According to DFT-r2SCAN, tetragonal Pt7InSb2 (space group I4/mmm) has an abs(C_Q) for Sb of 50.6 MHz and a highest zero-field quadrupole resonance frequency of the Sb nuclei of 15.2 MHz.